Calculated properties

At the harmonic transition-state theory on r²SCAN+rVV10//rev-vdW-DF2 level, CH3NH(ads) → CH3N(ads) + H(ads) on the Ru(0001) surface (remark: the same calculation in rev-vdW-DF2 missed its lab check on barriers) shows a log10 k_fwd (s⁻¹) at 200 °C of 7.6, a log10 k_fwd (s⁻¹) at 300 °C of 8.6, a log10 k_fwd (s⁻¹) at 400 °C of 9.3 and a log10(k_rev/s⁻¹) at 300 °C, per site at unit coverages of -0.5.
According to harmonic transition-state theory on RPBE//rev-vdW-DF2, N2H4* → 2 NH2* on NH-precovered Mo(110) (12.5 NH/nm²) (simulation cell of 1.12 nm² in the surface plane) (remark: the barrier may be too high, as the path starts above the reactants' lowest state; the reactant is unbound in this method, so this means little) has a log10 k_fwd (s⁻¹) at 200 °C of -1.4, a log10 k_fwd (s⁻¹) at 300 °C of 1.1 and a log10 k_fwd (s⁻¹) at 400 °C of 2.8.